Computed values

MoNBr adsorbate on the mixed molybdenum/nitrogen termination of beta-Mo2N(001) by r2SCAN+rVV10//rev-vdW-DF2 (remark: the same calculation in rev-vdW-DF2 missed its lab check) -> E_form using solid Mo and HBr, NH3 and H2 gases as references -1.45 eV
Si(100)-(2×1), with one F on each dimer atom, etch step (*Si)2(*SiF)Si• + PF5(g) → (*Si)2(*SiF)SiF + PF4(g) (the dangling bond taking F from PF5), 1.18 nm² cell by r2SCAN+rVV10 (remark: its electronic state is in doubt) -> interatomic Si-F distance in the activated complex (bond made by the reaction) 1.75 Å, F-P separation at the saddle point (bond broken in the reaction) 2.14 Å, lower bound on the imaginary frequency of the transition state 76 cm^-1
hexagonal Zr-Au-Ga compound ZrAuGa (space group No. 187), after r2SCAN structural relaxation by r2SCAN -> Fermi velocity averaged over the Fermi surface 4.13 ×10⁵ m/s
reaction Ti(N(CH3)2)2(NH)Cl2* → Ti(N(CH3)2)2(HCl)NCl* on N/Ti-terminated TiN(100) by rev-vdW-DF2 -> N-H bond length in the transition state (breaking bond) 3.69 Å, Cl-H bond length in the transition state (forming bond) 1.30 Å, absolute value of the transition-state imaginary frequency, frozen slab 190 cm^-1, total net Bader charge of the adsorbed species in the TS geometry -1.21 e, ZPVE correction to the forward barrier height -0.10 eV
α-AlF3 (space group No. 167), Cr atom occupying an Al lattice site by DD-RSH-CAM (remark: this method missed its lab check) -> lowest stable charge state -1 e
β-MoSi2 (space group P6222), interstitial Ag by r2SCAN with HSE06 band edges (remark: an unsure finite-size correction; a charge may not be stable; a lower state may be missing; less sure for a partly filled d or f shell; this method missed its lab check) -> charge-state transition level (+/-) referenced to the VBM 0.45 eV, charge-state transition level (+/-) under the CBM 0.09 eV
aqueous [Mn(HO2)(OH)(H2O)4], octahedral, sextet, ligand bound by 1 O, protonated at O; ligand, in any protonation state: peroxide by ωB97M-V/SMD//B3LYP-D4 with no outer waters -> Wiberg bond order of the Mn–O bond to the ligand 0.23, manganese–hydroxo Wiberg bond order (WBO) 0.32, smallest WBI between Mn and a coordinated water molecule 0.11, greatest Mn–O_w Wiberg index among the water ligands 0.12
CrSi2-type NbGe2, after r2SCAN structural relaxation by r2SCAN+SOC -> G/A (ballistic) across (0001) 0.395 ×10¹⁵ S/m², G/A (ballistic) across (10-10) 0.407 ×10¹⁵ S/m², G/A (ballistic) across (11-20) 0.419 ×10¹⁵ S/m², G/A (ballistic) across (10-11) 0.426 ×10¹⁵ S/m²
wurtzite GaN (space group No. 186), Li atom occupying a Ga lattice site, charge -1, spin 1/2, about C3v symmetry, nucleus: Li with 3 N at 1.96 Å, part of the defect, 2.45 Å from the atom with the most spin by PBEsol on HSE06 geometries -> a_iso(⁷Li) -0.29 MHz, anisotropic ⁷Li hyperfine constant b (A∥ = a + 2b) 1.47 MHz, e²qQ/h for ⁷Li -0.33 MHz, Voronoi spin population of the atom 0.015 electrons
vacuum-separated ZrO2 (101) slab containing 6 cation planes and constructed from the tetragonal structure (space group P42/nmc), indexed on a 3.6 × 3.6 × 5.2 Å cell, bare, doped with 1 La for Zr and 1 interstitial H per 45 Å² cell, dopants in the second cation layer by r2SCAN+rVV10 (remark: not checked against measurements) -> ECN_av(La) 7.8, average nearest-neighbor bond length of La 2.454 Å, avg. La partial charge (Bader) 2.16 e, smallest La-to-H distance r_min 3.63 Å, mean Δ(bond vector) far from dopants 0.04 Å
fcc Ni, vacancy-mediated Cu diffusion on the Ni sublattice, path: the lowest for long-range travel by RPBE -> activation energy for migration 1.07 eV
bare Ru(0001), C atom (in C14H16Ru; bonded to H, 2 C and Ru, and to Ru of the surface) of reacted Ru(EtCp)2 (split into C14H16Ru (on Ru) and 2 × H (on Ru)), coverage 0.99 per nm² by PBEsol ΔSCF on r2SCAN+rVV10 geometries (remark: its lab check passed, but had no case like this; other products may be lower) -> Fermi-referenced C 1s XPS binding energy calibrated to a single measured peak 284.58 eV
ionizing collision of an electron with a free FeH(CO) molecule producing Fe(CO) + H⁺ + 2e by B2GP-PLYP-D3(BJ)//ωB97X-D3(BJ) (remark: not checked against measurements; spin-contaminated; a ground state's spin is unsure) -> thermochemical onset at 0 K 16.72 eV
(2×2)-O_fcc/Ir(111) at θ_O = 0.25, C atom (bonded to H, O and 2 C) of intact adsorbed AlMe2(OiPr), surface coverage 0.98 nm⁻² by r2SCAN+rVV10 (remark: at best metastable, as a reacted form is lower) -> C-H bond distance 1.09 Å, C-O bond distance 1.47 Å, interatomic distance between bonded C atoms 1.52 Å, vertical distance above the highest heavy atom of the adsorbate-free surface 1.9 Å
bare, unpassivated (001) surface of the C54 polymorph of TiSi2, C atom (in C3H9Si; bonded to 3 H and Si; one of 2 alike) of reacted SiMe3Cl (split into C3H9Si (on Si and Ti) and Cl (on Ti)), surface coverage 0.64 nm⁻² by r2SCAN ΔSCF on r2SCAN+rVV10 geometries (remark: its lab check passed, but had no case like this; the thin slab distorts; the surface is metastable, as it has a lower form; other products may be lower) -> Fermi-referenced C 1s XPS binding energy calibrated to a single measured peak 284.42 eV
Pca2₁ ZrO2 with 3.12% Ca on cation sites, compensated by vacancies on 1.56% of O sites, (001) film, +2% biaxial strain, Zr31CaO63 SQS cell, homogeneous polarization switching via Pbcm with O crossing the cation planes by r2SCAN+rVV10 -> cell volume per cation at the saddle point 33.90 Å^3, computed bandgap energy (at the transition state) 3.36 eV
excess Pb atom in non-crystalline Al2O3, q = +2, mean over supercells by r2SCAN+rVV10 on r2SCAN geometries (remark: not checked against measurements; a learned potential made the glass; a lower path may be missing) -> diffusion barrier for 10 Å of travel starting at the global-minimum site 4.58 eV
the aqueous cleavage of the In-O bond of In(OH)2(H2O)-OZn(OH)(H2O)2 (a cluster model of an oxide of In, Ga, Zn or Sn, such as IGZO or ITO) by acid hydrolysis with H3O⁺, 3 further explicit waters, etchant at 1 mol/L, hydrolysis by ωB97M-V/C-PCM//B3LYP-D4 (remark: this method missed its lab check; the change with temperature is unreliable; the metal has fewer neighbors than in many solids, so may react far more easily than its film; the metal may hold too few waters; ωB97M-V's barriers on metals are below measured ones; forms with a further bridge, which can be much lower, were left out) -> lg(k/s⁻¹) per bond from Eyring theory at 80 °C and c(etchant) = 1 mol/L 4.6, lg(k/s⁻¹) per bond from Eyring theory at 160 °C and c(etchant) = 1 mol/L 5.9
orthorhombic titanium nickel arsenide TiNiAs (space group No. 62), r²SCAN geometry, b < a < c setting by r2SCAN -> Fermi velocity averaged over the Fermi surface 2.00 ×10⁵ m/s
clean (-111) facet of m-ZrO2, etch step SF6(g) → F (on 1 Zr) + F (on 2 Zr) + SF4 (on 1 Zr), where the SF4 is held only through its F, with no bond from its S to the surface (SF6 breaking its S-F bond), 1.33 nm² slab cell by r2SCAN+rVV10 (remark: its electronic state is in doubt) -> ZPVE correction to the activation barrier from the adsorbed state -0.18 eV, zero-point correction to the apparent activation barrier, measured from the separated reactants -0.16 eV
methyl-terminated amorphous SiO2 with residual OH (2.8 Si-CH3 and 1.4 OH per nm²), a model of SiOCH, methoxo(methyl)bis(methylcyclopentadienyl)hafnium adsorbed, surface cell area 1.45 nm², p = 10 Pa by transition-state theory on rev-vdW-DF2//r2SCAN+rVV10 (remark: not checked against measurements; one patch of a glass that a learned potential made; the slab may have a lower form) -> log10(equilibrium coverage) of the molecularly adsorbed species at 250 °C, as a fraction of sites and with reactions neglected -7.7
reaction B2* → 2 B* on Si-terminated MnP-type RhSi(011) (axes b < a < c) by harmonic transition-state theory on RPBE//rev-vdW-DF2 (remark: the saddle has no imaginary mode on a rigid slab) -> log10 of the forward rate constant in s⁻¹ at 200 °C -0.6, log10 of the forward rate constant in s⁻¹ at 300 °C 1.8, log10 of the forward rate constant in s⁻¹ at 400 °C 3.5, log10 of the site-normalized backward rate constant in s⁻¹ at unit coverages, 300 °C 8.9
reaction SiH2OC(CH3)(CHC(CH3)(O))* → acac* + SiH2* on Sc/Si-terminated ScSi(010) (axes c < a < b), acac: acetylacetonate by harmonic transition-state theory on RPBE//rev-vdW-DF2 (remark: the program warned about an electronic state) -> log10 of the forward rate constant in s⁻¹ at 200 °C 9.9, log10 of the forward rate constant in s⁻¹ at 300 °C 10.5, log10 of the forward rate constant in s⁻¹ at 400 °C 10.9, log10 of the site-normalized backward rate constant in s⁻¹ at unit coverages, 300 °C 3.4
non-crystalline TiO2 with 4.1 surface OH groups per square nanometer, reaction O-H* + Ru(EtCp)(dmpd) → O-Ru(EtCp)* + Hdmpd (Ru(EtCp)(dmpd) = (2,4-dimethylpentadienyl)(ethylcyclopentadienyl)ruthenium), surface cell area 1.46 nm², p = 10 Pa by transition-state theory on optB88-vdW//r2SCAN+rVV10 (remark: r2SCAN+rVV10 missed its lab check on sticking probabilities; a lower path may exist; one patch of a glass that a learned potential made) -> activation energy of the reaction from the adsorbed state, from the local Arrhenius slope at 250 °C 0.75 eV, log10 of the forward rate constant from the adsorbed state (s⁻¹) at 250 °C 4.5, log10 of the reverse rate constant in s⁻¹ at 250 °C 6.9, log10(forward TOF / s⁻¹) at 250 °C, without the back reaction 4.0